Computed values

ScLuAl2O6 [I-42m] | GGA-PBE | volume 10 Å³/atom
Hg2AsF [P-6m2], -1.5% biaxial strain in the (0001) plane | PET-OMat-S (machine-learned potential) | volume 24 Å³/atom
Ni3Cu3In2 [R3m], at 3 GPa | TPSS | theoretical band gap 0.0 eV
orthorhombic CuInO₂ [Pna2₁], at 8 gigapascals | r²SCAN+D4 | theoretical band gap 0.4 eV
hexagonal CaPb₂ [P6₃/mmc], biaxial ε∥ = -3%, (0001) plane | LDA | volume 29 Å³/atom
Th2FeS5 [C2/c], no spin | rSCAN | theoretical smallest direct gap 0.804 eV
trigonal MoSTe₃W [P3m1], +1.2% uniaxial deformation along [11̄00] | GW (G0W0@PBE) (remark: doubtful: the step to a band edge, which was taken from another method's bands, may not hold here) | theoretical band gap 0.5 eV
hexagonal CoCuNi₂ [P6̄m2], keeping the RuNi₂Cu lattice | WC | density of states within about 0.2 eV of the Fermi level 1.267 states/eV per atom | mean Fermi velocity 2.657 10⁵ m/s | spin polarisation near the Fermi level -70.68 % | largest spin moment on one atom 1.817 μB